HSE06 predicts that In2Al2N3P (space group No. 6) has a theoretical energy separation between the highest filled and lowest empty states of 0.075 eV.
EAM (force field) predicts that Ti2Ta2Co4Al5Ni3 (space group No. 8) has an average volume per atom of 14 Å³ per atom.
GGA-PBEsol predicts that a Co-for-Mg substitution in wurtzite MgTe (1-in-24 replacement) has a net magnetic moment of the simulation cell (spin only) of 3 μB and a maximum atom-resolved spin moment of 2.167 μB.
r2SCAN+SOC gives a Li-for-Ag substitution (next to 10 Ag and 2 Al) in Ag-Al compound Ag2Al (space group No. 10) (1-in-16 replacement) (remark: doubtful) a DOS within ~0.4 eV of E_F of 0.251 states/eV per atom.
rVV10 gives a 2D sheet of Hf2ZrNbS8 (hafnium zirconium niobium sulfide) (space group No. 6) (1-layer slab) a cleavage energy of 0.4 J/m^2.
HSE06 gives a 2D sheet of Mo5S7SeTe2 a theoretical widest gap in the density of states around E_F of 1.971 eV and a theoretical energy separation between the highest filled and lowest empty states of 1.971 eV.
r²SCAN gives the (10-10) face of Yb-Ag-Bi compound YbAgBi (space group No. 186) (film thickness 8.3 Å) a surface energy γ of 0.8 J/m^2.
HSE06 gives an In-for-Se substitution in CaSeO3 (space group No. 14) (1-in-8 replacement) a substitutional energy of 1.8 eV.
BEEF-vdW gives As substituting for Ge in ScGe (space group Cmcm) (7.14% As) a DOS within ~0.4 eV of E_F of 0.512 states/eV per atom.
GGA-PBEsol predicts that the (110) surface of MnCu2Al Heusler alloy (space group Fm-3m) (8.3 Å film) has a mean NN distance of 2.517 Å, a vertical distance between the film's topmost and bottommost nuclei of 6.364 Å and a minimum atomic pair distance r_min of 2.506 Å.
HSEsol gives a (100)-oriented NaLiSeO4 surface (space group No. 82) (film thickness 5.3 Å) an E_vac − E_CBM of 1.7 eV.
GGA-PBEsol predicts that Pt4Pd3Sb (space group C2/m) has a DOS within ~0.4 eV of E_F of 0.998 states/eV per atom.
r²SCAN predicts that a thin film exposing the (100) face of AlB2P2As (about 9 Å thick, orientation given in the ordered crystal's axes, with antimony in place of the outermost arsenic) has a theoretical band gap E_g of 0.0 eV.
HISS+SOC predicts that the (10-10) face of Ti-Ru-Al compound Ti2RuAl3 (space group No. 194) (film thickness 8.8 Å) has a theoretical band gap E_g of 0.0 eV.
r2SCAN+D3(BJ) gives As3Te4 (space group No. 12) a D_calc of 6.244 g cm⁻³, a mean NN distance of 2.772 Å and a mean Te–neighbor distance (3 nearest neighbors) of 2.860 Å.
HSE06 predicts that the (001) surface of Ba2Ag2S2Se (space group C2/m) (17.8 Å film) has a mean NN distance of 2.731 Å, a vertical distance between the film's topmost and bottommost nuclei of 15.56 Å and a minimum atomic pair distance r_min of 2.529 Å.
LDA gives the (110) surface of BaYAgSe3 (space group Cmcm) (12.1 Å film) an ionization potential (IP) of 4.8 eV.
PBEsol+DMFT gives the (001) face of HfCrP (hafnium chromium phosphide) (space group No. 62) (film thickness 11.2 Å) a largest long-lived d-shell local moment in the paramagnetic state of 0.821 μB, a largest instantaneous d-shell magnetic moment of 2.099 μB and a mass enhancement m*/m of 1.506.
PBEsol+DMFT gives a Ta-for-Nb substitution (next to 6 C) in Nb2W4C3N3 (space group No. 156) (25% Ta-doped) a largest long-lived d-shell local moment in the paramagnetic state of 0.100 μB and a largest instantaneous d-shell magnetic moment of 1.653 μB.
MACE-MPA-0 (machine-learned potential) gives the (101) face of Co-Zn compound Co4Zn (space group No. 87) (film thickness 8.9 Å) a surface energy γ of 2.2 J/m^2.
SOGGA predicts that La2RuRh3Si2P2 (space group No. 5) has an average volume per atom of 16 Å³ per atom.
HSE06 gives a neutral Hf-on-Ti antisite in Hf-Ti-Rh compound Hf2Ti3Rh (space group No. 166) (24-atom simulation cell, with respect to the elemental phases) (remark: doubtful: it includes the strain energy of another functional's geometry) a formation enthalpy of 0.4 eV.
r2SCAN+rVV10 predicts that Pd3AsSe (space group No. 12) has a DOS within ~0.2 eV of E_F of 0.548 states/eV per atom.
vdW-DF3-opt2 gives a thin film exposing the (100) face of YAuCuSi2 (yttrium gold copper silicide) (≈10-Å-thick layer) a work function φ of 4.4 eV.